Task: estimate the B3LYP-D4/C-PCM with 12 explicit outer waters result for TiF(OH)3(H2O)2⁻ (aq) (oct., spin mult. 2).
Answer: Ti–F bond length (avg.) 1.904 Å, d_avg(Ti–OH) 2.009 Å, mean bond length ⟨Ti–Ow⟩ 2.348 Å, no. of H-bonds donated to outer H₂O 7 and hydrogen-bond number NHB (donor: outer waters, acceptor: solute) 8